Computed values

When P substituting for Si at the Σ3 (111)[1-10] symmetric tilt grain boundary in fluorite NiSi2 (substituting on the most open Si site, one solute atom per 0.88 nm²) is calculated with DFT-r2SCAN (remark: not checked against measurements), the segregation energy from substitutional solution in the NiSi2 bulk (negative when the solute is bound) is -0.95 eV.